Computed values

tetragonal Mg6MnVO8 (space group P4/mmm) by r2SCAN+U → square root of the c-axis mean-square displacement (MSD) of O at 298 K 0.066 angstrom, rms vibrational amplitude of oxygen in a direction perpendicular to c at 298 K 0.066 angstrom
tetragonal neodymium hydride oxide (space group P4/nmm), at 300 K by r2SCAN → percentage ratio of third-order to harmonic forces under classical thermal sampling 18, four-phonon percentage of the total scattering rate of heat-carrying phonons 4, 100 × κC/(κP + κC) 3